Computed values

At the DFT-HSE06 level, a magnesium dopant on a boron site paired with hydrogen at an interstitial site in c-boron nitride (charge +1, spin 1/2, about Cs symmetry, nucleus: N with 3 B at 1.52 Å and 1 Mg at 1.86 Å, with the most spin) (remark: probably depends on the cell's size) shows a principal ¹⁴N hyperfine value (smallest in size) of -3.55 MHz, a principal ¹⁴N hyperfine value (middle in size) of -3.56 MHz, a principal ¹⁴N hyperfine value (largest in size) of 52.9 MHz and a core-polarization part of the isotropic ¹⁴N hyperfine coupling of -18.8 MHz.